First-principles data

We ran r2SCAN+rVV10 on ordered RbBr0.5Cl2.5 (Pmn21, No. 31) and found that its shear modulus is 6 GPa and its elastic modulus (E) is 16 GPa. We ran Boltzmann equation in the hybrid HSE06 on TiGe7O16 (Cmmm) (temperature: 300) and found that its direction-averaged lattice thermal conductivity κ_lat at 300 K from the HSE06 phonon BTE is 28.37 W m⁻¹ K⁻¹, its lowest principal lattice thermal conductivity κ_lat at T = 300 K with the HSE06 hybrid functional is 26.1 W m⁻¹ K⁻¹, its highest-to-lowest directional ratio of lattice thermal conductivity κl at 300 K obtained by solving the BTE with HSE06 is 1.24 and its mean frequency-normalised phonon linewidth at 300 K from HSE06 Boltzmann transport is 1.13 %. We ran r2SCAN+DMFT at 600 K with no U on the anions, paramagnetic, from the conductivity under 0.5 eV on Ti2O3 (C2/c, No. 15) (double counting: following, bands: r2scan, kelvin: 600, wavelength: 633) (remark: as a metal, which may be false) and found that its plasma energy from the DMFT conductivity integrated up to 0.5 eV is 2.68 eV. When InDyI3Cl (P21/c, No. 14) is calculated with r2SCAN+rVV10, the bulk modulus B is 13 GPa. When Li5Al10Nb3V2N20 (P21) is calculated with SCAN, the E_form is -1.35 eV atom⁻¹. We ran r2SCAN meta-GGA on the (111) surface of SmNiBN (P4/nmm) (no spin) and found that its surface energy σ is 1.42 J m⁻². We ran r2SCAN meta-GGA on MgTi3Pt4Ge4 (P-43m) and found that its net magnetic moment μ is 0.00 μ_B/atom. We ran r2SCAN meta-GGA on ZrGeO4 (I41/a) (temperature: 300) and found that its lattice thermal conductivity κL in the c direction at 300 K from the phonon BTE with the r2SCAN functional is 9.58 W m⁻¹ K⁻¹. When Be6Ni2Si (107) (I41/amd, No. 141) (non-spin-polarized) is calculated with r2SCAN meta-GGA, the surface energy σ is 2.14 J m⁻². We ran G₀W₀@PBEsol on In2CdBiO6 (R3, No. 146) (start: PBEsol) and found that its G_0W_0(PBEsol) QP spectral weight Z at the Fermi energy is 0.54, its reduction in band dispersion at EF by G₀W₀ corrections to PBEsol is -19 % and its width of the occupied bands in PBEsol-based single-shot GW is 6.86 eV. We ran r2SCAN+rVV10 on MoTeO2F6 (Cm, No. 8) and found that its bulk modulus B is 25 GPa. We ran r2SCAN+U on Ni4VO8PF2 (P21/c, No. 14) (remark: the magnetic order is undecided) and found that its largest atom-resolved magnetic moment is 1.75 μ_B, its μ0M is 0.13 T and its magnetic energy difference ΔE = E_other − EFM (lowest-energy other order) is -7 meV per magnetic atom.